Simulation summary

crystal	system	functional	remark	¹¹⁵In isotropic hyperfine coupling constant [MHz]	¹¹⁵In A-tensor principal value (smallest by absolute value) [MHz]	second-strongest principal hyperfine coupling to the indium-115 nucleus [MHz]	principal value of A(¹¹⁵In) with the largest magnitude [MHz]
amorphous InGaZnO4	In atom (neighbours O at 2.11, 2.13, 2.19, 2.24 and 2.32 Å; nearest metal Zn at 3.11 Å; 4.28 Å from the defect) at an O vacancy (charge +1; the missing O was bonded to 1 In, 1 Ga and 1 Zn; nearest metals Ga at 1.7 Å, Zn at 2.1 Å, In at 2.4 Å, Zn at 3.0 Å and Ga at 3.5 Å)	HSE06 on r2SCAN geometries	not checked against measurements; a learned potential made the glass; this method's Ga and In couplings were 30 to 70% too small in two measured radicals; the isotropic part lacks core polarization; this form is never the stable one in HSE06	69.5	68.3	68.8	71.4